With rev-vdW-DF2, we obtain for the reaction between surface-bound Ta(NH)Br<sub>2</sub> and one hydrogen adatom to give Ta(NH)Br and HBr, both adsorbed, on the N-terminated (10-11) face of epsilon-phase TaN (remark: this method puts whole depositions too far uphill) a reaction energy (each species adsorbed separately) of 2.58 eV.

With HSE06 + Boltzmann transport with a constant mean free path, we obtain for yttrium platinum silicide (YPt<sub>2</sub>Si) (#62) (r2SCAN-optimized geometry, lattice parameters a > b > c) (remark: the same calculation in r2SCAN missed its lab check) an ordinary weak-field Hall coefficient at 295 K (negative if electron-like) (field along a) of -4.73 ×10⁻¹⁰ m³/C, an ordinary weak-field Hall coefficient at 295 K (negative if electron-like) (field along b) of -8.80 ×10⁻¹⁰ m³/C, an ordinary weak-field Hall coefficient at 295 K (negative if electron-like) (field along c) of -6.32 ×10⁻¹⁰ m³/C and an ordinary weak-field Hall coefficient at 295 K (negative if electron-like) (averaged over directions) of -6.62 ×10⁻¹⁰ m³/C.

Calculations on the gas-phase reaction cyclo[C(CH2CH3)(SiH3)CHCHCHCH] → cyclo[C(SiH3)CHCHCHCH] + C2H5 with r²SCAN-D4//PBE0-D3(BJ) yield a reaction enthalpy at 298 K of 262.0 kJ/mol.

Calculations on Ge on B's site in free-standing monolayer h-BN with r²SCAN+rVV10 with spin–orbit coupling (remark: the conduction band edge is a weakly bound state; such values missed their lab check) yield a transition level below conduction band (+1/0) of 4.94 eV and a transition level below conduction band (0/-1) of 2.44 eV.

Calculations on interstitial Mn in tetragonal ZrO<sub>2</sub> (at the chemical-potential limit giving the lowest formation energy, Δμ(Mn) = 0 eV (elemental reference)) with r²SCAN with HSE06 band edges (remark: a lower state may be missing; not checked against measurements) yield a formation energy with Fermi level at valence band top (charge +3) of -7.59 eV, a formation energy with Fermi level at valence band top (charge +2) of -4.33 eV, a formation energy with Fermi level at valence band top (charge +1) of -0.44 eV, a formation energy with Fermi level at valence band top (charge 0) of 3.77 eV and a formation energy with Fermi level at valence band top (charge -1) of 9.37 eV.

Calculations on the reaction AsH3(g) → AsH2* + H* (dissociative adsorption) at neighbouring atoms of two dimers in one row (bare Ge and bare Ge) on clean Ge(001)-2×1 (2.56 nm² cell) with transition-state theory on RPBE//r²SCAN+rVV10 (remark: r2SCAN+rVV10 missed its lab check on barriers) yield a log10 of the rate of crossing the barrier in s⁻¹ (from the gas at 1 Torr, per free site, 300 °C) of -0.5, a log10 of the rate of crossing the barrier in s⁻¹ (from the gas at 1 Torr, per free site, 400 °C) of -0.1 and a log10 of the rate of crossing the barrier in s⁻¹ (from the gas at 1 Torr, per free site, 500 °C) of 0.2.

With DFT (LDA), we obtain for Ti-doped tetragonal Hf<sub>0.5</sub>Zr<sub>0.5</sub>O<sub>2</sub> (P42/nmc) with 6.25% of the cation sites substituted (film constrained in plane to the (001) net of the polar phase, biaxially strained by -3%, own lowest-energy orientation, alloy modeled by one Hf<sub>15</sub>Zr<sub>15</sub>Ti<sub>2</sub>O<sub>64</sub> SQS) (remark: the same calculation in r2SCAN+rVV10 missed its lab check) an energy relative to the polar Pca21 film of 2.5 meV per formula unit.

Calculations on an In atom (bonded to 6 O at 2.10 to 2.41 Å) in amorphous oxide with a metal composition of In:Ga:Zn = 2:2:1 (non-defective cell, melt-quench realization 8) with HSE06 on r²SCAN geometries (remark: such values missed their lab check, which had only other elements; a learned potential made the glass; the sign means little, as η is near 1) yield a quadrupole coupling C_Q of ¹¹⁵In of -145 MHz.